First-principles data

r2SCAN run on As2Mn2Sr(001) slab [I4/mmm] (remark: may be polar) finished: E_surf = 1.25 J/m²
r2SCAN+rVV10 run on ordered Ba0.5Sr0.5AgBi(120) slab [Pnnm] finished: E_surf = 0.68 J/m²